DFT results

compound	system	functional	Bader net charge Q_ads [e]	Δφ on adsorption [eV]	ω_max of the adsorbate (harmonic) [cm^-1]
NH3 adsorbed on Mo(110) already carrying 12.5 NH adsorbates per square nanometre	1.12 nm² surface supercell	rev-vdW-DF2	0.04	-0.33	3413